Computed values

Formula & Symmetry & System & lab value & Theory & Remark & Result \\
\hline
SnN2S2 & C2/m & - & - & r2SCAN+rVV10 & - & mean on site force constant (Sn) 199 N/m; mean on site force constant (N) 798 N/m; mean on site force constant (S) 126 N/m \\
Al$_3$FeSr$_2$O$_8$ & P2$_1$ & at a temperature of 300 K & - & r2SCAN+U & - & frequency below which heat is carried in 100 nm grains (50%) 57 cm-1; frequency below which heat is carried in 100 nm grains (90%) 285 cm-1 \\
monoclinic FeAsO$_4$ & - & - & density 4.32 g/cm³ (monoclinic, single crystal, specific gravity) & r2SCAN+U & - & energy above hull 0.0 meV/atom; density 4.30 g/cm³ \\
defect chalcopyrite Ga$_2$HgSe$_4$ & - & - & - & r2SCAN and r2SCAN+rVV10 & - & refractive indices for light polarised (across c) 2.777; refractive indices for light polarised (along c) 2.716 \\
Ag2In2TeSe3 & C2 & - & - & r2SCAN+rVV10 & - & rms displacement at 298 K (Te, a) 0.167 Å; rms displacement at 298 K (Te, b) 0.133 Å; rms displacement at 298 K (Te, c) 0.148 Å; rms displacement at 298 K (Se, a) 0.146 Å; rms displacement at 298 K (Se, b) 0.143 Å; rms displacement at 298 K (Se, c) 0.141 Å \\
Ga$_2$Ni & I4/mmm & - & - & DFT-r2SCAN & - & resistivity at 300 K (a) 8.7 μΩ cm; resistivity at 300 K (c) 12 μΩ cm \\
L12 ZnPt$_3$ & - & - & - & PBEsol + SOC & - & plasma energy 5.2 eV; root mean square Fermi speed 0.35 ×10⁶ m/s; states of both spins at Fermi level 1.23 per eV per atom; electron phonon coupling lambda 0.60; transport electron phonon coupling 0.64; phonon energy below which half of the transport coupling lies 12 meV \\
Ba$_4$KSb$_3$O & I4/mcm & - & - & HSE06 + SOC & - & undoped Seebeck coefficient (900 K) -687 μV/K \\
L12 NbZn3 & Pm-3m & - & - & DFT-r2SCAN & - & superconducting temperature at other mu star (0.10) 0.00 K; superconducting temperature at other mu star (0.16) 0.00 K \\
olivine-type Mg2SiS4 & Pnma & holes & - & HSE06 + SOC & - & Seebeck coefficient at 300 K (doping 1e+18 per cm³) 496 μV/K; Seebeck coefficient at 300 K (doping 1e+19 per cm³) 300 μV/K; Seebeck coefficient at 300 K (doping 1e+20 per cm³) 127 μV/K; Seebeck coefficient at 300 K (doping 1e+21 per cm³) 53 μV/K \\
Sc$_2$Ba$_3$O$_5$Se & P4/mmm & at a temperature of 300 K & - & DFT-r2SCAN & - & median free path (heat carriers) 8.6 nm; median speed (heat carriers) 2.5 km/s; median lifetime (heat carriers) 5.7 ps \\
Ti$_2$Tm$_2$O$_7$ & Fd-3m & - & - & DFT-r2SCAN & - & vibrational free energy (50 K) 63 meV/atom; vibrational free energy (100 K) 60 meV/atom; vibrational free energy (200 K) 49 meV/atom; vibrational free energy (298 K) 29 meV/atom; vibrational free energy (600 K) -66 meV/atom; vibrational free energy (1000 K) -248 meV/atom \\
Sr2CuO2(CO3) & I4/m & - & - & DFT-r2SCAN & has imaginary modes & most imaginary phonon frequency -41 cm-1; highest phonon frequency 1576 cm-1; highest longitudinal phonon frequency at gamma 1571 cm-1 \\
SnIn$_2$Te & I-42d & at a temperature of 600 K & - & r2SCAN+rVV10 & - & lattice thermal conductivity (a) 1.7 W/(m K); lattice thermal conductivity (b) 1.7 W/(m K); lattice thermal conductivity (c) 1.6 W/(m K) \\
BiMgSr$_2$Sb & Cmc2$_1$ & - & - & r2SCAN and r2SCAN+rVV10 & - & electronic permittivity 9.20; ionic permittivity 6.16; refractive index 3.03; birefringence 0.069; reflectance below the gap 0.254; electronic polarisability 30.0 Å³ per formula unit \\
NbNi3 & Pmmn & - & - & DFT-r2SCAN & - & highest phonon frequency 279 cm-1; mean phonon frequency 194 cm-1; Debye temperature of the mean phonon frequency 372 K; widest phonon gap 0 cm-1; zero point energy 36.1 meV/atom; isochoric specific heat at 298 K 0.344 J/(g K) \\
Ga$_2$PdY & Cmcm & - & - & DFT-r2SCAN & - & highest mode slope 3.5 cm-1/GPa; highest mode Gruneisen parameter 1.66; least Gruneisen parameter of modes from 50 cm-1 1.5; bulk modulus 106 GPa \\
PtSi$_3$As$_2$ & P1 & conduction-band electrons & - & HSE06 + SOC & - & highest power factor over relaxation time (with a coefficient of at least 100 microvolt per K, 300 K) 11 ×10¹⁰ W/(m K² s) \\
Sn$_2$FeLa$_6$S$_{14}$ & P3 & - & - & r2SCAN and HSE06 & signs depend on the cell's orientation & piezoelectric strain coefficient (d11) 0.3 pC/N; piezoelectric strain coefficient (d14) -0.7 pC/N; piezoelectric strain coefficient (d15) 3.0 pC/N; piezoelectric strain coefficient (d22) 0.8 pC/N; piezoelectric strain coefficient (d31) 21.2 pC/N; piezoelectric strain coefficient (d33) -49.1 pC/N \\
kesterite-type SnMgCu$_2$Se$_4$ & - & - & - & DFT-r2SCAN & - & rms displacement along one axis at 0 K (Cu) 0.055 Å; rms displacement along one axis at 0 K (Mg) 0.061 Å; rms displacement along one axis at 0 K (Sn) 0.039 Å; rms displacement along one axis at 0 K (Se) 0.044 Å \\
Ca$_8$N$_4$S & F-43m & - & - & DFT-r2SCAN & - & largest shear thickness coupling k2 5.6 %; largest clamped film e31f 0.49 C/m²; largest harvesting figure 1.7 GPa \\
K$_3$SbSe$_4$ & R3c & - & - & r2SCAN+rVV10 and r2SCAN & - & mean longitudinal polar phonon 19 meV \\
NbRhP & Pnma & - & - & DFT-r2SCAN & - & nearest neighbours (Rh–P) 2.36 Å; nearest neighbours (Nb–P) 2.57 Å \\
Nb$_5$N$_6$ & P6$_3$/mcm & - & - & DFT-r2SCAN & - & highest phonon energy 84 meV \\